The reaction MoCl5 → MoCl4* + Cl* on bare cubic TaN(100), distorted (1.54 nm² cell, gas at 10 Pa) was studied in transition-state theory on r2SCAN+rVV10 (remark: this method missed its lab check on sticking probabilities; a structure isn't fully relaxed; from a constrained structure, not a true saddle; includes a rearrangement of the surface; its electronic state is in doubt; the ideal slab's distortion is peculiar to this cell; the product can fall back, so it assumes a further step that takes 1 s; with estimated vibrations), where its log₁₀ of the net reaction rate per surface site (s⁻¹) at 150 °C, side reactions ignored equals 1.7, its log₁₀ of the net reaction rate per surface site (s⁻¹) at 250 °C, side reactions ignored equals 2.1, its log₁₀ of the net reaction rate per surface site (s⁻¹) at 350 °C, side reactions ignored equals 1.7 and its log₁₀ of the net reaction rate per surface site (s⁻¹) at 450 °C, side reactions ignored equals 1.4.

Within transition-state theory on ωB97M-V//r2SCAN+rVV10, the reaction Ru(C6H6)(chd·H)* + H2 → Ru(chd·H)(H2)* + C6H6 (with the co-reactant's H-H bond parted) on amorphous HfO2 with 6.7 OH per nm², carrying the product of O-H* + Ru(C6H6)(chd) → O-Ru(C6H6)(chd·H)* (1.19 nm² cell, gas at 10 Pa) (remark: not checked against measurements; a lower path may exist; a structure isn't fully relaxed; one patch of a glass that a learned potential made; the saddle may be that of another motion; with estimated vibrations) is found to have a log₁₀ of the net reaction rate per surface site (s⁻¹) at 150 °C, side reactions ignored of -14.4, a log₁₀ of the net reaction rate per surface site (s⁻¹) at 250 °C, side reactions ignored of -11.0, a log₁₀ of the net reaction rate per surface site (s⁻¹) at 350 °C, side reactions ignored of -8.7 and a log₁₀ of the net reaction rate per surface site (s⁻¹) at 450 °C, side reactions ignored of -7.0.

The reaction MoF6 → MoF4* + F* + F* at a full inhibitor layer of bis(dimethylamino)dimethylsilane (bound by SiMe2(NMe2)2 → SiC6H17N2* + ½ H2; 2.0 per nm²), less one molecule per cell, on clean Mo(110) (1.54 nm² surface unit cell, gas-phase pressure of 10 Pa) was studied in transition-state theory on r2SCAN+rVV10 (remark: not checked against measurements; an upper limit; with estimated vibrations), where its log₁₀ of the net reaction rate per surface site (s⁻¹) at 250 °C, side reactions ignored equals 4.2, its log₁₀ of the net reaction rate per surface site (s⁻¹) at 400 °C, side reactions ignored equals 4.1 and its log₁₀ of the net reaction rate per surface site (s⁻¹) at 550 °C, side reactions ignored equals 4.1.

The reaction Hf(NMe2)4 → Hf(NMe2)3* + NMe2* (Hf(NMe2)4 = tetrakis(dimethylamido)hafnium) at a full inhibitor layer of (dimethylamino)dimethyl(3,3,3-trifluoropropyl)silane (bound by SiMe2(C2H4CF3)(NMe2) → SiC6H13NF3* + CH3*; 1.3 per nm²) on clean W(110) (1.48 nm² surface unit cell, gas-phase pressure of 10 Pa) was studied in transition-state theory on optB88-vdW//r2SCAN+rVV10 (remark: not checked against measurements; an unconfirmed saddle; the inhibitors move aside, over an unknown barrier; the product can fall back, so it assumes a further step that takes 1 s; with estimated vibrations), where its log₁₀ of the net reaction rate per surface site (s⁻¹) at 150 °C, side reactions ignored equals -11.7, its log₁₀ of the net reaction rate per surface site (s⁻¹) at 250 °C, side reactions ignored equals -12.9 and its log₁₀ of the net reaction rate per surface site (s⁻¹) at 350 °C, side reactions ignored equals -14.0.

The reaction O-H* + Ru(dmpd)2 → O-Ru(dmpd)* + Hdmpd (Ru(dmpd)2 = bis(2,4-dimethylpentadienyl)ruthenium) on amorphous TiO2 with 4.1 OH per nm² (1.46 nm² cell, gas at 10 Pa) was studied in transition-state theory on optB88-vdW//r2SCAN+rVV10 (remark: r2SCAN+rVV10 missed its lab check on sticking probabilities; an upper limit; one patch of a glass that a learned potential made), where its log₁₀ of the net reaction rate per surface site (s⁻¹) at 150 °C, side reactions ignored equals 2.2, its log₁₀ of the net reaction rate per surface site (s⁻¹) at 250 °C, side reactions ignored equals 4.0 and its log₁₀ of the net reaction rate per surface site (s⁻¹) at 350 °C, side reactions ignored equals 4.0.

The reaction [C6H6O3P]* + HfCl4 → Cl* + [C6H6O3P]HfCl3* at a full inhibitor layer of phenylphosphonic acid (bound by PhPO3H2 → PC6H6O3* + ½ H2; 4.7 per nm²) on clean Cu(111) (1.48 nm² surface unit cell, gas-phase pressure of 10 Pa) was studied in transition-state theory on rev-vdW-DF2//r2SCAN+rVV10 (remark: not checked against measurements; a higher saddle may lie on the way; from a constrained structure, not a true saddle; includes a rearrangement of the surface; the product can fall back, so it assumes a further step that takes 1 s; with estimated vibrations), where its log₁₀ of the net reaction rate per surface site (s⁻¹) at 150 °C, side reactions ignored equals -20.8, its log₁₀ of the net reaction rate per surface site (s⁻¹) at 250 °C, side reactions ignored equals -19.3 and its log₁₀ of the net reaction rate per surface site (s⁻¹) at 350 °C, side reactions ignored equals -18.3.

Within transition-state theory on optB88-vdW//r2SCAN+rVV10, the reaction Hf(NMe2)4 → Hf(NMe2)3* + NMe2* (Hf(NMe2)4 = tetrakis(dimethylamido)hafnium) at a full inhibitor layer of aniline (bound by aniline + OH* → C6H6N* + H2O; 4.9 per nm²), less one molecule per cell, on ZnO(0001) (wurtzite, hydroxylated, bridging OH 5.6/nm²) (1.44 nm² surface unit cell, gas-phase pressure of 10 Pa) (remark: not checked against measurements; from a constrained structure, not a true saddle; the final products' energy is unknown; the polar slab has an unscreened field; with estimated vibrations) is found to have a log₁₀ of the net reaction rate per surface site (s⁻¹) at 150 °C, side reactions ignored of -45.9, a log₁₀ of the net reaction rate per surface site (s⁻¹) at 250 °C, side reactions ignored of -38.6 and a log₁₀ of the net reaction rate per surface site (s⁻¹) at 350 °C, side reactions ignored of -33.6.

The reaction [C6H5N]H* + MoO2Cl2 → [C6H5N]MoOCl2(OH)* at a full inhibitor layer of aniline (bound by aniline + OH* → C6H6N* + H2O; 3.6 per nm²) on wz-CoO(0001) with 5.7 bridging OH nm⁻², as a model of the native oxide on cobalt (1.40 nm² surface unit cell, gas-phase pressure of 10 Pa) was studied in transition-state theory on optB88-vdW//r2SCAN+rVV10 (remark: not checked against measurements; an unconfirmed saddle; its electronic state is in doubt; other bonds change too; the product can fall back, so it assumes a further step that takes 1 s; this method nearly closes the oxide's gap; with estimated vibrations), where its log₁₀ of the net reaction rate per surface site (s⁻¹) at 250 °C, side reactions ignored equals -9.6, its log₁₀ of the net reaction rate per surface site (s⁻¹) at 400 °C, side reactions ignored equals -6.3 and its log₁₀ of the net reaction rate per surface site (s⁻¹) at 550 °C, side reactions ignored equals -6.1.

Within transition-state theory on r2SCAN+rVV10, the reaction [C4H9Si]H* + HfCl4 → [C4H9Si]HfCl3* + HCl at a full inhibitor layer of butylsilane (bound by SiH3(nBu) → SiC4H10* + H2; 6.3 per nm²), less one molecule per cell, on clean Ru(0001) (1.57 nm² surface unit cell, gas-phase pressure of 10 Pa) (remark: not checked against measurements; from a constrained structure, not a true saddle; other bonds change too; the reference layer relaxed to a lower form; the separated products may be too high; the top may be a constrained point on the way into the layer; with estimated vibrations) is found to have a log₁₀ of the net reaction rate per surface site (s⁻¹) at 150 °C, side reactions ignored of -27.6, a log₁₀ of the net reaction rate per surface site (s⁻¹) at 250 °C, side reactions ignored of -22.4 and a log₁₀ of the net reaction rate per surface site (s⁻¹) at 350 °C, side reactions ignored of -18.8.

The reaction CoCp(CO)2 → Co(C5H5)(CO)* + CO* (CoCp(CO)2 = dicarbonyl(cyclopentadienyl)cobalt) at a full inhibitor layer of (dimethylamino)trimethylsilane (bound by SiMe3(NMe2) → SiC5H14N* + ½ H2; 2.0 per nm²), less one molecule per cell, on bare Co(0001) (1.47 nm² cell, gas at 10 Pa) was studied in transition-state theory on r2SCAN+rVV10 (remark: not checked against measurements; the product can fall back, so it assumes a further step that takes 1 s; with estimated vibrations), where its log₁₀ of the net reaction rate per surface site (s⁻¹) at 150 °C, side reactions ignored equals 3.7, its log₁₀ of the net reaction rate per surface site (s⁻¹) at 250 °C, side reactions ignored equals 3.1 and its log₁₀ of the net reaction rate per surface site (s⁻¹) at 350 °C, side reactions ignored equals 2.7.

The reaction Ru(tmm)(CO)3 → Ru(tmm)(CO)2* + CO* (Ru(tmm)(CO)3 = tricarbonyl(trimethylenemethane)ruthenium) at a full inhibitor layer of 1,3-dimethylimidazol-2-ylidene (bound by IMe → C5H7N2* + ½ H2; 3.4 per nm²), less one molecule per cell, on clean TiN(100) surface (1.78 nm² surface unit cell, gas-phase pressure of 10 Pa) was studied in transition-state theory on rev-vdW-DF2//r2SCAN+rVV10 (remark: not checked against measurements; a higher saddle may lie on the way; an unconfirmed saddle; its electronic state is in doubt; the product can fall back, so it assumes a further step that takes 1 s; with estimated vibrations), where its log₁₀ of the net reaction rate per surface site (s⁻¹) at 150 °C, side reactions ignored equals -13.6, its log₁₀ of the net reaction rate per surface site (s⁻¹) at 250 °C, side reactions ignored equals -13.3 and its log₁₀ of the net reaction rate per surface site (s⁻¹) at 350 °C, side reactions ignored equals -13.3.

Within transition-state theory on rev-vdW-DF2//r2SCAN+rVV10, the reaction O-[C3H9Si]* + Ru(EtCp)2 → O-Ru(EtCp)* + [C3H9Si]EtCp (Ru(EtCp)2 = bis(ethylcyclopentadienyl)ruthenium) at a full inhibitor layer of (dimethylamino)trimethylsilane (bound by SiMe3(NMe2) + H* → SiC3H9* + C2H7N; 2.5 per nm²) on amorphous Si2N2O with 1.7 NH2, 3.4 OH and 3.4 NH per nm² (1.18 nm² cell, gas at 10 Pa) (remark: not checked against measurements; from a constrained structure, not a true saddle; its edge-sharing tetrahedra may be unusually reactive; one patch of a glass that a learned potential made; the final products' energy is unknown; the slab has a lower form; with estimated vibrations) is found to have a log₁₀ of the net reaction rate per surface site (s⁻¹) at 150 °C, side reactions ignored of -59.8, a log₁₀ of the net reaction rate per surface site (s⁻¹) at 250 °C, side reactions ignored of -48.6 and a log₁₀ of the net reaction rate per surface site (s⁻¹) at 350 °C, side reactions ignored of -41.1.